Computed values

According to HSE06 hybrid DFT, Sr2MnSnO6 (I4/m) has a lowest optical phonon at the zone centre (negative if imaginary) of 16.16 cm⁻¹.

According to r2SCAN meta-GGA, Al5P3NSb (R3m) has a lowest optical phonon at the zone centre (negative if imaginary) of 51.25 cm⁻¹.

According to HSE06 hybrid DFT, SnSi3 (Cm) (on the lattice of GeSi3) has a computed smallest direct gap of 0.851 eV.

At the HSE06 hybrid DFT level, tetragonal YTiSb (P4/nmm) (remark: without LO-TO splitting) shows a highest zone-center phonon frequency of 266 cm-1.